DFT results

According to r2SCAN, N₂Nb [C2/m] has a crystallographic density Dx of 5.74 g/cm³, an energy above the lowest-energy combination of other phases of 74 meV per atom, an E_coh per atom of 6.22 eV/atom and a density of states at the Fermi level of 0.02 per eV per atom.
At the r²SCAN+rVV10 level, CaMgSe2 [R-3m] shows a crystallographic density Dx of 4.02 g/cm³, an energy above the lowest-energy combination of other phases of 20 meV per atom and an E_coh per atom of 4.24 eV/atom.
At the r2SCAN level, Co₄H₅V [I4/m] shows a crystallographic density Dx of 7.63 g/cm³, an energy above the lowest-energy combination of other phases of 123 meV per atom, an E_coh per atom of 3.49 eV/atom and a density of states at the Fermi level of 0.45 per eV per atom.
According to r²SCAN+rVV10, Sb2TeSe2 [R3m] has a crystallographic density Dx of 6.05 g/cm³, an energy above the lowest-energy combination of other phases of 9 meV per atom and an E_coh per atom of 2.93 eV/atom.
According to r2SCAN, MAB phase AlB₂Mn₂ [Cmmm] has a crystallographic density Dx of 5.49 g/cm³, an E_coh per atom of 4.88 eV/atom and a density of states at the Fermi level of 0.355 per eV per atom.
At the r2SCAN level, NdInVN3 [P4/nmm] shows a crystallographic density Dx of 6.85 g/cm³, an energy above the lowest-energy combination of other phases of 127 meV per atom and a density of states at the Fermi level of 0.14 per eV per atom.
According to r2SCAN, Ba4Sc2Cr5HfGe2VO8 [P4/mmm] has a crystallographic density Dx of 6.09 g/cm³, an E_coh per atom of 5.45 eV/atom and a density of states at the Fermi level of 0.205 per eV per atom.
At the r2SCAN level, SrMg3In [I4/mmm] shows a crystallographic density Dx of 3.31 g/cm³, an energy above the lowest-energy combination of other phases of -4 meV per atom, an E_coh per atom of 2.13 eV/atom and a density of states at the Fermi level of 0.34 per eV per atom.